{"compound": "Ti2V3C4", "space_group": "C2/m, no. 12", "system": "pressurized to 12 GPa", "method": "HISS", "average volume per atom [Å³/atom]": 9.5}
{"compound": "YMnSi", "space_group": "P4/nmm", "method": "SevenNet-l3i5 (machine-learned potential)", "average volume per atom [Å³/atom]": 18.4}
{"compound": "Cs2SnCl2I2", "space_group": "I4/mmm, no. 139", "method": "PET-OMAD-S+D3(BJ) (machine-learned potential)", "average volume per atom [Å³/atom]": 38.7}
{"compound": "Cu2Co", "space_group": "P-3m1", "method": "optPBE-vdW", "average volume per atom [Å³/atom]": 11.8}
{"compound": "KNa2Au3SbAs", "space_group": "R3m, no. 160", "method": "r2SCAN", "average volume per atom [Å³/atom]": 25.3}
{"compound": "CuIr2", "space_group": "P-3m1, no. 164", "method": "HSE06", "average volume per atom [Å³/atom]": 13.4}
{"compound": "MgNiPdAl", "space_group": "I4/mmm", "method": "TM", "average volume per atom [Å³/atom]": 13.8}
{"compound": "TaVMoCu", "space_group": "F-43m, no. 216", "method": "SCAN", "average volume per atom [Å³/atom]": 14.7}
{"compound": "Pt3Ag5", "space_group": "R-3m, no. 166", "method": "LAK", "average volume per atom [Å³/atom]": 17.7}
{"compound": "HfZrSn2O8", "space_group": "C2", "method": "r2SCAN", "average volume per atom [Å³/atom]": 11.4}
{"compound": "Ca2MgAu", "space_group": "Cmmm, no. 65", "method": "AM05", "average volume per atom [Å³/atom]": 26.5}
{"compound": "InAlSb2", "space_group": "P-4m2", "system": "-1.6% biaxial strain in the (001) plane", "method": "LAK", "average volume per atom [Å³/atom]": 33.3}
{"compound": "Cd4Hg3S6Se", "space_group": "R3m, no. 160", "system": "pressurized to 1 GPa", "method": "PET-MAD-S 1.6+D3(BJ) (machine-learned potential)", "average volume per atom [Å³/atom]": 25.3}
{"compound": "GeSi2C2Sn", "space_group": "P3m1", "method": "r2SCAN", "average volume per atom [Å³/atom]": 15.6}
{"compound": "Zn2In3", "space_group": "P-3m1, no. 164", "method": "LDA", "average volume per atom [Å³/atom]": 21.5}
{"compound": "BaB2SiO6", "space_group": "R-3, no. 148", "method": "TM", "average volume per atom [Å³/atom]": 11.0}